{"formula": "AuS", "sg": "P21/c", "xc": "N12-SX", "calculated E_g [eV]": 1.06}
{"formula": "C2F6S", "sg": "P21/m", "xc": "GW (G0W0@HSE06)", "calculated E_g [eV]": 9.27}